DFT results

With r²SCAN+rVV10, we obtain for CuFeBr4 (P-42c) a cell volume per atom of 28.3 Å³/atom.
With r²SCAN+rVV10, we obtain for LiSnTeI (P4/mmm) a cell volume per atom of 30.0 Å³/atom.